DFT results

| Crystal | Symmetry | Theory | Average electron effective mass [m0] |
|---|---|---|---|
| orthorhombic S3VY | Pnma, no. 62 | r2SCAN | 2.70 |